Within LAK on r²SCAN geometries, a Ga atom (bonded to 4 O; 3.64 Å from the defect) at an O vacancy holding one H (charge -1; as H on metal; the missing O was bonded to 1 In and 2 Ga; nearest metals Ga at 1.3 Å, Ga at 2.0 Å, In at 2.2 Å, Ga at 3.5 Å and Ga at 3.6 Å) in amorphous In-Ga oxide (In:Ga = 1:5) (remark: such values missed their lab check; a learned potential made the glass; metals trap two of the electrons, and in HSE06 such forms are almost never as stable as charge +1) is found to have a ⁷¹Ga quadrupolar coupling constant C_Q of -8.9 MHz.
Within r2SCAN, a Ga atom (bonded to 4 O; 3.88 Å from the defect) at interstitial H (charge -1; as H on metal; nearest metals In at 1.7 Å, Ga at 2.5 Å, Ga at 3.1 Å, Ga at 3.1 Å and In at 3.2 Å) in amorphous indium gallium zinc oxide with an atomic ratio of In:Ga:Zn = 1:2:1 (remark: such values missed their lab check; a learned potential made the glass; usually not the lowest form at this charge) is found to have a ⁷¹Ga quadrupolar coupling constant C_Q of 10.0 MHz and an asymmetry ηQ of the quadrupole coupling tensor of 0.22.
Within HSE06 on r²SCAN geometries, a Ga atom (bonded to 4 O at 1.82 to 1.88 Å) (the 2nd highest in coupling of 3 such) in amorphous indium gallium zinc oxide with an atomic ratio of In:Ga:Zn = 1:4:1 (defect-free quenched configuration #3) (remark: such values missed their lab check; a learned potential made the glass) is found to have a ⁷¹Ga quadrupolar coupling constant C_Q of 20.6 MHz.
A Ga atom (neighbours O at 1.81, 1.84 and 1.91 Å; H at 1.54 Å; nearest metal Zn at 3.03 Å; 1.54 Å from the defect) at an O vacancy holding one H (charge +1; as H on metal; the missing O was bonded to 2 Ga and 1 Zn; nearest metals Ga at 2.1 Å, Zn at 2.4 Å, Ga at 2.5 Å, Ga at 2.6 Å and Zn at 3.2 Å) in amorphous Ga-Zn oxide (Ga:Zn = 2:1) was studied in LAK on r²SCAN geometries (remark: such values missed their lab check; a learned potential made the glass), where its ⁷¹Ga quadrupolar coupling constant C_Q equals 26.6 MHz and its asymmetry ηQ of the quadrupole coupling tensor equals 0.45.